{"formula": "rhombohedral BaMg3C4O12", "sg": "R32", "case": "point defect Nd_Ba, under the most favorable growth conditions for the defect", "xc": "r2SCAN with HSE06 band edges", "remark": "further charges may be stable", "ΔH_f (E_F = E_VBM + E_g/2) [eV]": 0.21}
{"formula": "NbMn4Al", "sg": "F-43m", "xc": "r²SCAN", "paramagnetic Curie–Weiss temperature [K]": -901}
{"formula": "tetragonal zirconium silicate", "sg": "I41/amd", "case": "F_O-F_O pair", "xc": "PBE0", "complex binding energy (> 0 is attractive) for (F_O-F_O)^2+ from F_O^+ + F_O^+ [eV]": -0.25}
{"formula": "orthorhombic AuYCaSi3", "sg": "Fmmm", "xc": "r²SCAN", "electric field gradient V_zz at Au [×10²¹ V/m²]": 14.9, "Au-site field-gradient asymmetry parameter": 0.12, "magnitude of e²qQ/h at the Au site [MHz]": 197, "Au NQR frequency ν_NQR (highest line) [MHz]": 98.5}
{"formula": "HfIrAl2", "sg": "Cmcm", "case": "193Ir Mössbauer spectrum", "xc": "r²SCAN", "QS(Ir) [mm/s]": 2.53, "electric field gradient V_zz at Ir [×10²¹ V/m²]": 16.1, "Ir-site field-gradient asymmetry parameter": 0.36}
{"formula": "CaBe2Ge2-type Co2ThP2", "xc": "r2SCAN+SOC", "MAE/V [MJ/m³]": -0.51, "E_MAE [meV per magnetic atom]": -0.23}
{"formula": "SrSnO3(010) covered by cubic C(100)", "xc": "r2SCAN+rVV10", "interface dipole barrier [eV]": 1.00}
{"formula": "beta-manganese dioxide", "case": "T/K = 300", "xc": "r2SCAN+U", "phonon frequency at 90% of cumulative κ_lat (grain size 100 nm) [cm-1]": 354}
{"formula": "monoclinic Ga2Ag2TeSe3", "sg": "C2", "xc": "r2SCAN+rVV10", "1D u_rms(Ag) at 0 K [angstrom]": 0.055, "1D u_rms(Ga) at 0 K [angstrom]": 0.046, "1D u_rms(Te) at 0 K [angstrom]": 0.042, "1D u_rms(Se) at 0 K [angstrom]": 0.046}
{"formula": "rhombohedral GeTe(11-20) covered by NbAs(001)", "xc": "r2SCAN+rVV10", "interface dipole barrier [eV]": -0.28}
{"formula": "Ag3MnF7", "sg": "Cm", "xc": "r2SCAN+U shifted to the HSE06 gap", "real refractive index (589 nm)": 1.28}
{"formula": "trigonal PtRh2Ba6", "sg": "P-31m", "xc": "r²SCAN", "electric field gradient V_zz at Pt [×10²¹ V/m²]": 0.56, "Pt-site field-gradient asymmetry parameter": 0.00}